First-principles data

## alpha-Al2O3 (R-3c), interstitial Co, net spin 0 μB at charge +3 and 1 μB at charge +2, in a metastable form at charge +2
HISS results
remark: such values missed their lab check
luminescence band width at 0 K for capture of an electron by the defect with charge +3: 0.88 eV

## O on As's site in free-standing monolayer arsenene (buckled honeycomb)
HSE results
remark: a charge is only barely stable
stable charge state at midgap Fermi level: 0.00 e
stable charge state, max.: 1 e
lower limit of the stable charge-state range: -1 e